First-principles data

r2SCAN gives MgAu₆Sb (space group P4/mmm, no. 123) a reflectance (λ = 450 nm) of 61 %, a reflectance (λ = 550 nm) of 68 %, a reflectance (λ = 633 nm) of 74 % and a reflectance (λ = 650 nm) of 75 %.